crystal, symmetry, case, theory, remark, result
H-terminated Ge(110) except at the reaction site, -, "reaction SiCl4(g) → SiCl3* + Cl* (dissociative adsorption) at two bonded surface atoms (bare Ge and bare Ge), periodic surface cell, 1.36 nm²", transition-state theory on HSE06-D3(BJ)//r2SCAN+rVV10, r2SCAN+rVV10 missed its lab check on barriers, "base-10 logarithm of the per-site rate (s⁻¹, per free site) of barrier crossing from the gas at 1 Torr and 300 °C 0.0; base-10 logarithm of the per-site rate (s⁻¹, per free site) of barrier crossing from the gas at 1 Torr and 400 °C 0.2; base-10 logarithm of the per-site rate (s⁻¹, per free site) of barrier crossing from the gas at 1 Torr and 500 °C 0.4; log10[k(300 °C)/s⁻¹], starting from the adsorbed state 6.6; log10[k(400 °C)/s⁻¹], starting from the adsorbed state 7.3; log10[k(500 °C)/s⁻¹], starting from the adsorbed state 7.9"
wurtzite InN, P6₃mc, "substitutional H on the N site (HN), [defect] = 1×10²⁰ cm⁻³, q = +2, ignoring scattering from mobile carriers", r2SCAN + T-matrix and Boltzmann transport, "this method missed its lab check on dopants that give free carriers; the defect's scattering is probably a little low; rough, as an atom is too loosely held to be harmonic", defect contribution to the mean phonon scattering rate at 0.5 THz 0.060 ns⁻¹; defect contribution to the mean phonon scattering rate at 1 THz 3.0 ns⁻¹; defect contribution to the mean phonon scattering rate at 1.5 THz 270 ns⁻¹; defect contribution to the mean phonon scattering rate at 2 THz 43 ns⁻¹; defect contribution to the mean phonon scattering rate at 3 THz 62 ns⁻¹; defect contribution to the mean phonon scattering rate at 4 THz 59 ns⁻¹
Ga₂O₃ in the amorphous phase, -, "Ga atom (neighbours O at 1.78, 1.79 and 1.94 Å; nearest metal Ga at 2.70 Å; 1.83 Å from the defect) with the most spin in its sphere at an O vacancy holding one H (charge 0; as H on metal; the missing O was bonded to 3 Ga; nearest metals Ga at 1.1 Å, Ga at 1.8 Å, Ga at 3.0 Å, Ga at 3.5 Å and Ga at 3.7 Å)", LAK on r2SCAN geometries, not checked against measurements; a learned potential made the glass; the isotropic part lacks core polarization; this form is never the stable one in HSE06, ⁶⁹Ga isotropic hyperfine coupling constant 1002 MHz; gallium-69 principal hyperfine value of least magnitude 935 MHz; gallium-69 principal hyperfine parameter A of intermediate magnitude 943 MHz; largest-magnitude ⁶⁹Ga A-tensor principal component 1128 MHz
Al, Fm-3m, "interstitial O, most stable site, O next to 4 Al", r2SCAN, -, shortest O-Al interatomic distance 1.87 Å; O offset from the nearest ideal Al position 1.73 Å
a-SiO₂ (4.1 OH/nm²), -, "C atom (bonded to 3 H and Al; C-Al 1.96 Å; one of 2 alike) of intact adsorbed AlMe3, surface coverage 0.69 nm⁻²", PBEsol ΔSCF on r2SCAN+rVV10 geometries, "not checked against measurements; one small patch, and a learned potential made the glass; the surface is metastable, as it has a lower form; at best metastable, as a reacted form is lower", C 1s binding energy shift relative to C bonded to 3 H and Al in gas-phase trimethylaluminum -1.37 eV
reaction Si(SiH₃)₂(g) + e⁻ → Si(SiH₃)⁺(g) + SiH₃(g) + 2e⁻, -, -, ωB97M-V//ωB97X-D3(BJ), not checked against measurements, "E_th (thermochemical, 0 K) 10.22 eV"
O vacancy in a stack of monoclinic HfO₂(010) sandwiched between TiN(001) electrodes, -, "monoclinic HfO₂ region, 4.2 Å away from the last atomic plane of the electrode at interface 2, bonded to 3×Hf, 9.4×10¹³ cm⁻²", HSE06, one site in one model; includes another atom's leaving its site; not checked against measurements, "E_f at the electrode's E_F (O₂ molecule reference) 6.00 eV; energy of O uptake by the electrode from this site onto an interior N site, the N relocating towards or into the interface (negative when downhill) 6.37 eV; O scavenging energy with this site's O substituting at an already empty N site in the electrode (negative = energy gain) 1.99 eV; energy to move O from this site to the nearer interface (negative if favorable) 0.21 eV"
individual Hf adatom on the (0001) face of hafnium, -, -, PBEsol, the same calculation in r2SCAN+rVV10 missed its lab check on metal adatoms, adatom binding energy relative to the free atom (negative = bound) -5.564 eV